* HgMnF$_4$ (mercury manganese fluoride) [P$\bar{4}$3m]: revPBE maximum local spin moment 4.463 μB
* intermetallic SrNiCd [Pnma]: PBE maximum local spin moment 0.000 μB